First-principles data

LDA gives a neutral Se-on-S antisite (site 1 of 3) in Zn6S5Se in #5 (36-atom cell, μi = μi(pure element)) (remark: doubtful: it includes the strain energy of another functional's geometry) a formation energy of 0.38 eV.
PBEsol gives a neutral vacancy on the K sublattice in K2ZnPo2 in #72 (30-atom cell, μi = μi(pure element)) a formation energy of 2.62 eV.
HSE06 gives a neutral As-on-Sb antisite (site 1 of 2) in Al6P3AsSb2 in Pm (24-atom cell, from the pure elements) (remark: doubtful: it includes the strain energy of another functional's geometry) a formation energy of -0.77 eV.
vdW-DF-cx gives a neutral S interstitial in TiSnTaS6 in Cm (27-atom cell, from the pure elements) (remark: doubtful: it includes the strain energy of another functional's geometry) a formation energy of 1.37 eV.
PET-OMAD-S (machine-learned potential) gives a neutral vacancy on the S sublattice (site 2 of 2) in La6SiP2S3 in #12 (36-atom cell, μi = μi(pure element)) a formation energy of 4.02 eV.
HSE06 gives a neutral vacancy on the O sublattice (site 5 of 5) in H4MnPO5F in #2 (24-atom cell, μi = μi(pure element)) (remark: doubtful: it includes the strain energy of another functional's geometry) a formation energy of 4.48 eV.
BEEF-vdW predicts that a neutral H interstitial in BaGa3Al4 in #123 (32-atom cell, μi = μi(pure element)) (remark: doubtful: it includes the strain energy of another functional's geometry) has a formation energy of 0.66 eV.
r²SCAN+SOC gives a neutral H interstitial in SnGe3Si6 in I-4m2 (30-atom cell, from the pure elements) (remark: doubtful: it includes the strain energy of another functional's geometry) a formation energy of 1.64 eV.
WC gives a neutral Ca-on-Ga antisite (4-fold site) in CaAuZnGa2 in Imm2 (25-atom cell, from the pure elements) (remark: doubtful: it includes the strain energy of another functional's geometry) a formation energy of 0.68 eV.
r2SCAN gives a neutral vacancy on the Se sublattice (site 2 of 2) in Sc5BiSe4 in #71 (30-atom cell, μi = μi(pure element)) a formation energy of 4.28 eV.
PET-OMat-S+D3(BJ) (machine-learned potential) gives a neutral vacancy on the Se sublattice (site 4 of 5) in Hf2ZrSn2Se10 in #164 (45-atom cell, μi = μi(pure element)) a formation energy of 3.08 eV.
PBEsol predicts that a neutral vacancy on the Ag sublattice (site 1 of 3) in ordered BaAg2Ga1.5Al0.5 in #21 (30-atom cell, μi = μi(pure element)) has a formation energy of 0.82 eV.
HSE06 gives a neutral Zn vacancy (site 3 of 5) in CuZn15 in P-6m2 (48-atom cell, Zn-rich) (remark: doubtful: it includes the strain energy of another functional's geometry) a formation energy of 0.05 eV.
r2SCAN gives a neutral vacancy on the vanadium sublattice in VIrCoGa in #216 (32-atom cell, μi = μi(pure element)) a formation energy of 2.66 eV.
PET-OMat-S (machine-learned potential) predicts that a neutral Zn-on-Al antisite in Ca5Zn2Al in #69 (32-atom cell, μi = μi(pure element)) has a formation energy of 0.06 eV.
PET-OMat-S (machine-learned potential) predicts that a neutral P-on-As antisite (site 3 of 3) in In4PAs3 in Pm (32-atom cell, from the pure elements) has a formation energy of 0.02 eV.
PBEsol gives a neutral B interstitial in CoFe in #99 (Co-rich case, periodic cell with 32 atoms) a formation energy of 0.96 eV.
WC gives a neutral vacancy on the Zn sublattice in a sheet of MgZnBi (24-atom cell, μi = μi(pure element)) (remark: doubtful: it includes the strain energy of another functional's geometry) a formation energy of -0.32 eV.
optPBE-vdW gives a neutral vacancy on the Mo sublattice (15-fold site) in Mo9NiSi6 in #5 (32-atom cell, μi = μi(pure element)) (remark: doubtful: it includes the strain energy of another functional's geometry) a formation energy of 1.60 eV.
r2SCAN predicts that a neutral Ta-on-Zn antisite in Ti2TaZn6 in #191 (27-atom cell, μi = μi(pure element)) has a formation energy of 1.61 eV.
HSE06 predicts that a neutral vacancy on the Sr sublattice in SrPtZn in #129 (24-atom cell, μi = μi(pure element)) (remark: doubtful: it includes the strain energy of another functional's geometry) has a formation energy of 2.62 eV.
PBEsol predicts that a neutral Zr-on-Ni antisite (site 3 of 4) in Zr2TiNi9 in #123 (48-atom cell, μi = μi(pure element)) has a formation energy of 2.22 eV.
SevenNet-0 (machine-learned potential) gives a neutral Zn vacancy (site 4 of 4) in Rh2PdZn9 in P4/mmm (48-atom cell, from the pure elements) a formation energy of 0.59 eV.
HSE06 predicts that a neutral vacancy on the Se sublattice (site 2 of 2) in ordered Hg0.125Zn0.875S0.75Se0.25 in #156 (48-atom cell, μi = μi(pure element)) (remark: doubtful: it includes the strain energy of another functional's geometry) has a formation energy of 3.63 eV.